tetragonal Ga$_{2}$GeTe in I$\bar{4}$2d, No. 122; Boltzmann equation in r²SCAN+rVV10; wave-like tunneling fraction of the lattice thermal conductivity at 300 K from the Boltzmann transport equation with r2SCAN: 1.39 %; ratio of maximum to minimum directional lattice thermal conductivity at 300 K from the Boltzmann transport equation with the r2SCAN functional: 1.16; minimum principal component of κ$_{ph}$(300 K) from the BTE at the r²SCAN level: 9.56 W/m·K; r2SCAN Boltzmann-equation mean phonon linewidth relative to frequency at 300 K: 0.90 %; orientation-averaged phonon thermal conductivity at 300 K from r²SCAN Boltzmann transport calculations: 10.56 W/m·K
Cu(IO3)2 in P21; r²SCAN+U+rVV10; magnetic moment per atom: 0.00 μB per atom